Within rev-vdW-DF2 on r²SCAN+rVV10 geometries, one H2O molecule in glassy TiSi2O6 (deepest energy well in a single cell, centered 2.28 Å from the closest atom of the undisturbed matrix, with a closest contact of 1.63 Å between H and O) (remark: not checked against measurements; a learned potential made the glass; bonds of the glass change) is found to have a solution energy (from the free gas, negative if bound) of -1.25 eV.
Within r2SCAN, a single interstitial Ni atom in a-LaAlO3 (q = -1 e, Fermi level in mid-gap, arithmetic mean over the global-minimum sites of the cells) (remark: not checked against measurements; a learned potential made the glass; charge or spin leaves the guest in some cells) is found to have a solution energy (against bulk Ni) of 3.48 eV and a solution energy (against a free Ni atom) of -1.11 eV.